Simulation summary

| formula | space group | system | functional | remark | conduction-band effective mass [m0] |
|---|---|---|---|---|---|
| Ge2CO6 | C222 | - | AM05 | - | 0.49 |
| ordered GeS0.25Se0.75 | Pm | -2.4% isotropic strain within the (001) plane | GLLB-SC | doubtful: the k-points may have missed a band edge, or a crossing of bands | 0.23 |